Co3H2K2O10V2 (C2/m, No. 12) (T = 300 K) was studied in r²SCAN+U, where its lattice thermal conductivity along the a axis equals 2.0 W m⁻¹ K⁻¹, its lattice thermal conductivity along the b axis equals 4.0 W m⁻¹ K⁻¹ and its κL along c equals 4.3 W m⁻¹ K⁻¹. Electrons in GaSiTe3 (P-31m) was studied in r²SCAN+SOC (remark: The undoped crystal's own electrons and holes change the coefficient by 10 μV/K or more up to 10¹⁸ per cm³ at 300 K, up to 10¹⁹ at 600 K and up to 10²⁰ at 900 K, and the second set's often at heavier doping and lower temperature too. Those values hang on the gap, and on giving electrons and holes the same relaxation time. r2SCAN usually makes a gap too narrow. HSE06 gives these bands a gap of 0.42 eV), where its Seebeck coefficient at 600 K and a carrier concentration of 1e+18 cm⁻³ equals -68 μV/K, its Seebeck coefficient at 600 K and a carrier concentration of 1e+19 cm⁻³ equals -178 μV/K, its Seebeck coefficient at 600 K and a carrier concentration of 1e+20 cm⁻³ equals -186 μV/K and its Seebeck coefficient at 600 K and a carrier concentration of 1e+21 cm⁻³ equals -56 μV/K.